When a Ge dopant on a P site in ordered Ga0.75Al0.25P (P-43m) (atomically ordered alloy) is calculated with DD-RSH-CAM, the shortest Ge–Ga separation, defect charge +1 is 2.44 Å, the off-center displacement of Ge (charge state +1) is 0.08 Å, the shortest Ge–Ga separation, defect charge 0 is 2.41 Å, the off-center displacement of Ge (charge state 0) is 0.10 Å, the shortest Ge–Ga separation, defect charge -1 is 2.39 Å and the off-center displacement of Ge (charge state -1) is 0.02 Å.